DFT results

r2SCAN+rVV10 run on reconstructed, initially bare β-Ga2O3(010) surface with 7.3 HCl/nm² adsorbed, 1.37 nm^2 surface supercell (remark: a rebuilt layer, which a real surface needn't reach) finished: mean Bader charge of added H bonded to 1 O = 0.62 e, mean H-O bond length for added H bonded to 1 O = 0.977 Å
r2SCAN+rVV10 run on amorphous InGaZnO4 with 0.9 HBr nm⁻² adsorbed on the clean surface, 1.16 nm^2 surface supercell (remark: one patch of a glass that a learned potential made) finished: mean Bader charge of added H bonded to 1 O = 0.62 e, mean H-O bond length for added H bonded to 1 O = 0.982 Å